[DFT-PBEsol] Sr₄ZnHg₃O₈ (R3̄m): electron effective mass = 0.58 electron masses
[DFT-PBEsol] SrAu₂SiSe₄ (I222): electron effective mass = 0.24 electron masses
[LDA+U] K2VCl3F (Immm) (remark: not the ground state; doubtful): electron effective mass = 1.00 electron masses
[r2SCAN+D3(BJ)-ATM] ordered AlP₀.₅As₀.₅ (I4̄2d) (remark: doubtful): electron effective mass = 0.32 electron masses
[DFT-r2SCAN] NaLi₂AgIn₂Ga₂S₈ (C2): electron effective mass = 0.27 electron masses
[HSE06+D3(BJ)] Zr2Pt3Se10 (C2/m), sheet, 1 layer (remark: doubtful): electron effective mass = 0.45 electron masses
[DFT (LDA)] InSbS₃ (C2/m): electron effective mass = 0.33 electron masses
[PBEsol+D3] K2SCl6 (C2/m) (remark: doubtful): electron effective mass = 0.46 electron masses
[DFT-PBEsol] ordered MgTe₀.₂₅S₀.₇₅ (Amm2): electron effective mass = 0.25 electron masses
[vdW-DF-cx] ZrSe2 (R-3m), sheet, 4 layers (remark: doubtful): electron effective mass = 0.36 electron masses
[DFT-r2SCAN] Rb₃TlTa₂S₂Br₁₀ (Pmm2): electron effective mass = 1.28 electron masses
[r2SCAN+D3(BJ)-ATM] RhTeBr (C2/m), freestanding sheet, 1-layer: electron effective mass = 0.38 electron masses
[DFT-r2SCAN] GeSnO4 (P21/c): electron effective mass = 0.23 electron masses
[DFT-r2SCAN] ordered Mg₀.₅Zn₀.₅Te (Pm): electron effective mass = 0.17 electron masses
[DFT-PBEsol] Hg₂GeTe₄ (Fmm2): electron effective mass = 0.05 electron masses
[rVV10] ordered WS₁.₄Se₀.₆ (Cm), freestanding sheet, 2 monolayers: electron effective mass = 0.33 electron masses
[r2SCAN+D3(BJ)-ATM] V₃PO₇ (R3m) (remark: doubtful): electron effective mass = 2.52 electron masses
[r2SCAN+D3(BJ)] Mo5S7SeTe2 (Cm): electron effective mass = 0.69 electron masses
[HSE06+D3(BJ)] GeBiTe3 (P-31m), sheet, 2 layers: electron effective mass = 0.11 electron masses
[vdW-DF3-opt1] Al2AsSb (P3m1): electron effective mass = 0.20 electron masses
[DFT (LDA)] CaBi₂O₄ (R3̄m), freestanding sheet, 1-layer: electron effective mass = 2.08 electron masses
[DFT (LDA)] AgCd₂AlS₄ (I4̄2m): electron effective mass = 0.15 electron masses
[DFT-r2SCAN] SrSnS₂ (Pmn2₁): electron effective mass = 0.22 electron masses
[rVV10] PbBiO₂F (P2₁/m): electron effective mass = 0.54 electron masses
[DFT (LDA)] Zr₂Pd₂AlSb (I4̄2d) (remark: doubtful): electron effective mass = 0.60 electron masses
[DFT-r2SCAN] Sr3CaGe2S8 (C2): electron effective mass = 0.63 electron masses
[DFT-r2SCAN] Be₂GeSiAsP₃ (P1): electron effective mass = 0.32 electron masses
[DFT-PBEsol] RbCl₃ (P1̄) (remark: doubtful): electron effective mass = 0.57 electron masses
[DFT-PBEsol] Cr2Ag2SbS6 (C2/m): electron effective mass = 0.40 electron masses
[DFT (LDA)] SrPbSe₂ (P4/mmm): electron effective mass = 0.14 electron masses
[SCAN+rVV10] Zn₃AsPO₈ (P1): electron effective mass = 0.38 electron masses
[DFT-HSE06] W2OsTe4 (P-1): electron effective mass = 0.73 electron masses